Task: estimate the SOGGA result for the (1 0 0) face of SrAg<sub>2</sub>GaSi (space group #107) (4.4 Å film) (remark: doubtful).
Answer: density of states within about 0.2 eV of the Fermi level 0.443 states/eV per atom

Task: estimate the DFT (PBEsol) result for Hf<sub>2</sub>TaAu (space group #123).
Answer: density of states within about 0.2 eV of the Fermi level 0.894 states/eV per atom, mean Fermi velocity 4.292 10⁵ m/s, elastic constant C11 172.4 GPa, elastic constant C12 172.4 GPa, elastic constant C13 136.6 GPa and elastic constant C33 156.5 GPa

Q: What does DFT (PBEsol) give for the (0 0 1) face of Ti<sub>6</sub>CoCu<sub>5</sub> (space group #12) (12.6 Å film)?
A: The density of states within about 0.2 eV of the Fermi level is 1.236 states/eV per atom, the spin polarisation near the Fermi level is 0.10 % and the largest spin moment on one atom is 0.283 μB.

Q: What does hybrid DFT (HSE06) give for Mg<sub>2</sub>Rh<sub>6</sub>C (space group #225)?
A: The density of states within about 0.2 eV of the Fermi level is 0.538 states/eV per atom.

Task: estimate the hybrid DFT (HSE06) result for a thin film exposing the (001) face of Au<sub>6</sub>Cu<sub>5</sub>In (about 13 Å thick ({110} on the underlying cubic axes), with Pt for the outermost Au).
Answer: density of states within about 0.2 eV of the Fermi level 0.243 states/eV per atom

Q: What does DFT-LDA give for a nanosheet of HfZrS<sub>2</sub>Te<sub>2</sub> (space group #8) (1 layer)?
A: The density of states within about 0.2 eV of the Fermi level is 0.155 states/eV per atom.

Task: estimate the HSEsol result for MnRh<sub>2</sub>Al<sub>3</sub> (space group #123).
Answer: density of states within about 0.2 eV of the Fermi level 0.226 states/eV per atom, spin polarisation near the Fermi level 17.15 % and largest spin moment on one atom 3.342 μB

Q: What does r2SCAN+rVV10 give for the (1 1 0) face of MgHfNiZn (space group #216) (4.4 Å film) (remark: doubtful)?
A: The density of states within about 0.2 eV of the Fermi level is 0.730 states/eV per atom.